DFT results

When Cu_Al at the Σ3 (112)[1-10] STGB in CsCl-type IrAl (area per solute atom of 0.88 nm²) is calculated with RPBE (remark: not checked against measurements), the impurity segregation energy at the most favourable site with respect to a substitutional lattice site in bulk IrAl (negative = exothermic) is -0.10 eV.